DFT results

formula, symmetry, experiment, method, remark, result
monoclinic Ca4Cu3AuGa2, #8, -, r2SCAN, -, density 5.407 g/cm³; mean distance to the nearest neighbour 2.739 Å; lattice constant a 6.945 Å; lattice constant b 8.969 Å; lattice constant c 6.958 Å; β of the conventional cell 103.1 °
RuNiGaMg, Pmmm, -, r2SCAN, -, density 7.906 g/cm³; mean distance to the nearest neighbour 2.570 Å; lattice constant a 3.161 Å; lattice constant b 4.053 Å; lattice constant c 4.160 Å; mean distance from the Mg site to its 8 nearest neighbours 2.591 Å
tetragonal Li2PbGeTe4, #121, -, r2SCAN, -, density 5.549 g/cm³; mean distance to the nearest neighbour 2.738 Å; lattice constant a 7.428 Å; lattice constant c 8.722 Å; mean distance from the Te site to its 3 nearest neighbours 2.708 Å
hexagonal TiHfCAs, #186, -, r2SCAN, -, density 8.911 g/cm³; mean distance to the nearest neighbour 2.342 Å; lattice constant a 3.345 Å; lattice constant c 12.05 Å; mean distance from the Hf site to its 3 nearest neighbours 2.291 Å
trigonal TiNi2As2, #164, -, r2SCAN, -, density 7.007 g/cm³; mean distance to the nearest neighbour 2.358 Å; lattice constant a 3.863 Å; lattice constant c 5.779 Å; mean distance from the Ti site to its 12 nearest neighbours 2.814 Å
tetragonal BeHg2Zn2Se5, #119, -, r2SCAN, -, density 6.481 g/cm³; mean distance to the nearest neighbour 2.449 Å; lattice constant a 4.028 Å; lattice constant c 29.56 Å; mean distance from the Be site to its 4 nearest neighbours 2.312 Å
cubic strontium yttrate, #227, "SrY2O4 (Pnma): density = 5.28 g/cm³ (polycrystal, 298 K, 98.8% dense, geometric measurement)", r2SCAN, -, density 4.679 g/cm³; mean distance to the nearest neighbour 2.307 Å; lattice constant a 9.779 Å; mean distance from the Y site to its 6 nearest neighbours 2.291 Å
PbGeSi4, P3m1, -, r2SCAN, -, density 4.634 g/cm³; mean distance to the nearest neighbour 2.421 Å; lattice constant a 4.035 Å; lattice constant c 9.967 Å; mean distance from the Pb site to its 4 nearest neighbours 2.589 Å
V6CN2, P-31m, -, r2SCAN, -, density 6.079 g/cm³; mean distance to the nearest neighbour 1.987 Å; lattice constant a 4.918 Å; lattice constant c 4.509 Å; mean distance from the V site to its 3 nearest neighbours 1.993 Å
cubic Sc2IrAg, #225, -, r2SCAN, -, density 8.981 g/cm³; mean distance to the nearest neighbour 2.861 Å; lattice constant a 6.607 Å; mean distance from the Ag site to its 8 nearest neighbours 2.861 Å
tetragonal scheelite lutetium orthoniobate, -, -, r2SCAN, -, density 7.731 g/cm³; mean distance to the nearest neighbour 1.944 Å; lattice constant a 5.134 Å; lattice constant c 10.82 Å; mean distance from the Nb site to its 4 nearest neighbours 1.876 Å
tetragonal Mn4Pd3Pt, #123, -, r2SCAN, not the ground state, density 10.15 g/cm³; mean distance to the nearest neighbour 2.699 Å; lattice constant a 2.985 Å; lattice constant c 13.48 Å; mean distance from the Pt site to its 8 nearest neighbours 2.701 Å